| Compound | Space group | Method | Average distance between Nb and its 4 nearest neighbours [Å] | Average distance between Ta and its 4 nearest neighbours [Å] |
|---|---|---|---|---|
| Bi2TaNbO8 | C2 | r²SCAN | 1.913 | 1.922 |